Calculations on MoOCl4 adsorbed on bare cubic TaN(100), distorted (1.54 nm² cell) with r²SCAN+rVV10 (remark: a bond of the adsorbed molecule is much longer than in the gas; a structure isn't fully relaxed; the ideal slab's distortion is peculiar to this cell) yield a nearest-neighbour distance from the molecule's O to surface Ta of 1.85 Å, a nearest-neighbour distance from the molecule's Cl to surface Ta of 2.40 Å, a nearest-neighbour distance from the molecule's Mo to surface N of 2.23 Å, a maximum Mo-O bond elongation upon adsorption of 22 % and a q_Bader of the adsorbed molecule of -1.95 e.